Calculated properties

Formula & Method & Al-F distance in the transition state (breaking bond) [Å] & Magnitude of the transition state's imaginary frequency (rigid slab) [cm-1] & Net Bader charge on the adsorbate in the transition state [e] & Zero-point correction to the forward barrier [eV] \\
\hline
reaction Al(N(CH3)2)F2* → Al(N(CH3)2)F* + F* on Al-terminated D023-ZrAl3(110) & rev-vdW-DF2 & 3.26 & 77 & -1.46 & -0.02 \\